Calculated properties

compound; space group; system; method; remark; result
tetragonal Ba4 P1 Sn1; No. 123; neutral missing Sn atom, 24-atom cell, from the pure elements; DFT-r2SCAN; -; defect formation enthalpy ΔHf 2.89 eV
hexagonal Ge3 La2 Mg6(10-10) surface; No. 189; 14.2 Å film; DFT-r2SCAN; -; "average nearest-neighbor distance ⟨dNN⟩ 2.780 angstrom; film thickness measured between the outermost atomic centers 12.45 angstrom; shortest interatomic distance 2.614 angstrom"
monoclinic Ge3 Si3 Ta2 Ti1(0 0 1) surface; No. 5; 6.7 Å film; DFT-r2SCAN; -; density of states N(E) averaged over approximately EF ± 0.2 eV 0.842 states/eV per atom
monoclinic Al2 Nb1 O8 Ta1; No. 8; -; DFT-HSE06; -; "lattice parameter a 12.12 angstrom; cell length b 3.771 angstrom; c-axis length 6.447 angstrom; conventional unit cell angle β 107.7 deg"
PbIn2O4; C2/m; -; DFT-PBEsol; -; calculated VBM–CBM gap 0.00 eV
tetragonal Cd1 Pb2 Sn1 Te4; No. 99; neutral antisite Sn on the Pb sublattice (site 2 of 2), 32-atom cell; DFT-PBEsol; -; density of states N(E) averaged over approximately EF ± 0.4 eV 0.192 states/eV per atom
Ag1 Mg1 Zr1; -; slab model of the (110) surface, about 12 Å thick (on the ordered crystal's own axes), with Au for the outermost Ag; DFT-r2SCAN; -; calculated VBM–CBM gap 0.00 eV
tetragonal Pd1 Rh4 V5; No. 123; Ti replacing vanadium (site 1 of 3), 20% Ti; OFR2; -; density of states N(E) averaged over approximately EF ± 0.4 eV 1.103 states/eV per atom
Ti4Mo4C3N5; P3m1; B substituting for N (site 3 of 5), 6.67% B; DFT-HSE06; -; density of states N(E) averaged over approximately EF ± 0.4 eV 0.395 states/eV per atom
VRuO3; P-1; (010) surface, 4.2 Å film; PBEsol+DMFT; -; calculated VBM–CBM gap 0.41 eV
triclinic Al2 Mg1 S2 Se2; No. 1; -; TASK; doubtful; orientationally averaged effective hole mass (harmonic average) 1.780 m0
Ru3Ga2Al; Cmmm; (100) surface, 4.2 Å film; DFT-r2SCAN; -; surface energy γ 2.20 J/m2
tetragonal Al1 Co1 Y2(1 1 0) surface; No. 123; 4.8 Å film; DFT-HSE06; doubtful: it includes the strain energy of another functional's geometry; surface energy γ 1.41 J/m2
SrNi2Ga2; P4/nmm; (100) surface, 4.2 Å film; DFT-HSE06; doubtful: it includes the strain energy of another functional's geometry; surface energy γ 0.83 J/m2
rhombohedral CrS2 (chromium disulfide); No. 160; two-dimensional crystal, 2 layers; rVV10; -; cleavage energy Ecl 0.48 J/m2
orthorhombic As4 Ti4 Zr3; No. 71; -; DFT-HSE06; -; heat of formation -1.05 eV atom⁻¹